Calculated properties

derived from HSE06, and from the study of doping limits (r2SCAN+rVV10, against HSE06's band edges) predicts that MgGaAlTe₂Se₂ [C2] has an energy span from the hole-doping limit to the electron-doping limit of 0.85 eV.
derived from HSE06, and from the study of doping limits (r2SCAN, against HSE06's band edges) predicts that Ag₂ZnSiO₄ [Pc] has an energy span from the hole-doping limit to the electron-doping limit of 1.24 eV.
derived from HSE06, and from the study of doping limits (r2SCAN, against HSE06's band edges) gives B1 yttrium mononitride an energy span from the hole-doping limit to the electron-doping limit of 3.45 eV.
derived from HSE06, and from the study of doping limits (r2SCAN, against HSE06's band edges) gives LaAg4Sc3S8 [P3m1] an energy span from the hole-doping limit to the electron-doping limit of 0.41 eV.